PBEsol run on Cu2Cr3SbSe8 in R-3m, rhombohedral, neutral Cr-on-Cu antisite defect, calculated in a cell of 28 atoms finished: average nearest-neighbor outward relaxation at the defect site = 0.018 angstrom, largest atomic shift in the host crystal = 0.088 angstrom
PBEsol run on MgTl2SiTe4 in I-42m, neutral Si vacancy, 32-atom cell finished: average nearest-neighbor outward relaxation at the defect site = -0.447 angstrom, largest atomic shift in the host crystal = 0.609 angstrom
r2SCAN run on barium aluminum niobate in P4/mmm, tetragonal, neutral Ba monovacancy, calculated in a cell of 30 atoms finished: average nearest-neighbor outward relaxation at the defect site = 0.027 angstrom, largest atomic shift in the host crystal = 0.114 angstrom
HSE06 run on PbBi3Fe3TiO12 in P1, triclinic, neutral Pb-on-Bi antisite defect (site 2 of 3), calculated in a cell of 40 atoms (remark: not the ground state) finished: average nearest-neighbor outward relaxation at the defect site = 0.126 angstrom, largest atomic shift in the host crystal = 0.440 angstrom
r2SCAN run on KNa2Ag3P2 in R-3m, rhombohedral, neutral Na monovacancy, calculated in a cell of 32 atoms finished: average nearest-neighbor outward relaxation at the defect site = -0.053 angstrom, largest atomic shift in the host crystal = 0.331 angstrom
r2SCAN run on TaAs2 in C2/m, neutral Ta-on-As antisite (8-fold site), 36-atom cell finished: average nearest-neighbor outward relaxation at the defect site = -0.001 angstrom, largest atomic shift in the host crystal = 0.184 angstrom
r2SCAN run on V6AuSi in Pm-3, cubic, neutral Au-on-vanadium antisite defect, calculated in a cell of 32 atoms (remark: doubtful) finished: average nearest-neighbor outward relaxation at the defect site = 0.044 angstrom, largest atomic shift in the host crystal = 0.205 angstrom
r2SCAN run on NbCo2Cu in Fm-3m, cubic, neutral Co-on-Nb antisite defect, calculated in a cell of 32 atoms (remark: doubtful) finished: average nearest-neighbor outward relaxation at the defect site = -0.106 angstrom, largest atomic shift in the host crystal = 0.106 angstrom
r2SCAN run on LaSnSe in I4/mmm, tetragonal, neutral Se monovacancy, calculated in a cell of 30 atoms finished: average nearest-neighbor outward relaxation at the defect site = 0.206 angstrom, largest atomic shift in the host crystal = 0.314 angstrom
r2SCAN run on ordered In0.875Ga0.125P0.5As0.5 in R3m, rhombohedral, neutral P monovacancy (site 1 of 4), calculated in a cell of 48 atoms finished: average nearest-neighbor outward relaxation at the defect site = -0.247 angstrom, largest atomic shift in the host crystal = 0.406 angstrom
r2SCAN run on ordered Ta0.875Nb0.125C in P2/m, monoclinic, neutral C monovacancy (site 3 of 4), calculated in a cell of 32 atoms finished: average nearest-neighbor outward relaxation at the defect site = 0.042 angstrom, largest atomic shift in the host crystal = 0.045 angstrom
r2SCAN run on Pd6Ag2Ge in P-62m, hexagonal, neutral Ag monovacancy, calculated in a cell of 27 atoms finished: average nearest-neighbor outward relaxation at the defect site = -0.060 angstrom, largest atomic shift in the host crystal = 0.101 angstrom
r2SCAN run on ZrTiN in C2/m, monoclinic, neutral N monovacancy, calculated in a cell of 36 atoms finished: average nearest-neighbor outward relaxation at the defect site = 0.065 angstrom, largest atomic shift in the host crystal = 0.111 angstrom
r2SCAN run on Sc2CrH6 in Fm-3m, cubic, neutral H monovacancy, calculated in a cell of 36 atoms finished: average nearest-neighbor outward relaxation at the defect site = -0.009 angstrom, largest atomic shift in the host crystal = 0.058 angstrom
r2SCAN run on MgScPt4Si2 in Amm2, orthorhombic, neutral Si monovacancy (9-fold site), calculated in a cell of 24 atoms finished: average nearest-neighbor outward relaxation at the defect site = -0.016 angstrom, largest atomic shift in the host crystal = 0.319 angstrom
r2SCAN run on Ga3B2As5 in Imm2, orthorhombic, neutral As monovacancy (next to 1 B), calculated in a cell of 50 atoms (remark: doubtful: the result may have an error that comes from the set-up or the analysis) finished: average nearest-neighbor outward relaxation at the defect site = 0.414 angstrom
r2SCAN run on elpasolite-type K2LiFeF6, neutral Fe monovacancy, calculated in a cell of 40 atoms finished: average nearest-neighbor outward relaxation at the defect site = 0.325 angstrom, largest atomic shift in the host crystal = 0.325 angstrom
rVV10 run on USb2O6 in C2/m, monoclinic, neutral O monovacancy (next to 1 U), calculated in a cell of 36 atoms finished: average nearest-neighbor outward relaxation at the defect site = 0.152 angstrom, largest atomic shift in the host crystal = 0.284 angstrom
r2SCAN run on AcScO3 in R-3c, rhombohedral, neutral O monovacancy, calculated in a cell of 40 atoms finished: average nearest-neighbor outward relaxation at the defect site = -0.004 angstrom, largest atomic shift in the host crystal = 0.270 angstrom
r2SCAN run on PdNi5Se8 in I-4m2, tetragonal, neutral Se monovacancy (next to 4 Ni), calculated in a cell of 28 atoms finished: average nearest-neighbor outward relaxation at the defect site = 0.262 angstrom, largest atomic shift in the host crystal = 0.658 angstrom
r2SCAN run on FePtCu2 in I-4m2, tetragonal, neutral Fe monovacancy, calculated in a cell of 32 atoms finished: average nearest-neighbor outward relaxation at the defect site = -0.028 angstrom, largest atomic shift in the host crystal = 0.057 angstrom
r2SCAN run on CaMg6Cu6 in P6/mmm, hexagonal, neutral Ca-on-Mg antisite defect (12-fold site), calculated in a cell of 39 atoms finished: average nearest-neighbor outward relaxation at the defect site = 0.069 angstrom, largest atomic shift in the host crystal = 0.093 angstrom
HSE06 run on Cd2Zn4S5Se in Cm, monoclinic, neutral Zn-on-Cd antisite defect (next to 4 S), calculated in a cell of 36 atoms finished: average nearest-neighbor outward relaxation at the defect site = -0.148 angstrom, largest atomic shift in the host crystal = 0.155 angstrom
r2SCAN run on ordered TiNb4Ge1.5Si1.5 in P1, triclinic, neutral Ge-on-Nb antisite defect (site 2 of 4), calculated in a cell of 32 atoms finished: average nearest-neighbor outward relaxation at the defect site = 0.024 angstrom, largest atomic shift in the host crystal = 0.199 angstrom
r2SCAN run on Y2Rh3Si in R-3m, neutral Rh-on-Si antisite, 24-atom cell finished: average nearest-neighbor outward relaxation at the defect site = 0.105 angstrom, largest atomic shift in the host crystal = 0.147 angstrom
r2SCAN run on Zr2CuAs4 in P-4m2, tetragonal, neutral Cu monovacancy, calculated in a cell of 28 atoms finished: average nearest-neighbor outward relaxation at the defect site = -0.054 angstrom, largest atomic shift in the host crystal = 0.064 angstrom
r2SCAN run on Na2GeHfSe4 in P2/m, monoclinic, neutral Ge-on-Hf antisite defect, calculated in a cell of 32 atoms finished: average nearest-neighbor outward relaxation at the defect site = 0.113 angstrom, largest atomic shift in the host crystal = 0.151 angstrom
r2SCAN run on Ge5Si in P2_1, monoclinic, neutral Ge monovacancy (site 2 of 5), calculated in a cell of 24 atoms finished: average nearest-neighbor outward relaxation at the defect site = -0.145 angstrom, largest atomic shift in the host crystal = 0.302 angstrom
r2SCAN run on Nb5Mn in P4/mmm, tetragonal, neutral Nb monovacancy (next to 4 Mn and 10 Nb), calculated in a cell of 24 atoms finished: average nearest-neighbor outward relaxation at the defect site = -0.009 angstrom, largest atomic shift in the host crystal = 0.202 angstrom
r2SCAN run on Ir7Al in Fm-3m, neutral Ir vacancy (next to 12 Ir), 32-atom cell finished: average nearest-neighbor outward relaxation at the defect site = -0.003 angstrom, largest atomic shift in the host crystal = 0.004 angstrom
r2SCAN run on Ga5AlAs6 in P31m, trigonal, neutral Ga monovacancy (site 1 of 2), calculated in a cell of 36 atoms finished: average nearest-neighbor outward relaxation at the defect site = -0.152 angstrom, largest atomic shift in the host crystal = 0.242 angstrom
r2SCAN run on Y2FeCo3Si4 in P-4m2, neutral Si vacancy (next to 2 Co, 2 Fe and 1 Si), 40-atom cell (remark: doubtful) finished: average nearest-neighbor outward relaxation at the defect site = -0.176 angstrom, largest atomic shift in the host crystal = 0.419 angstrom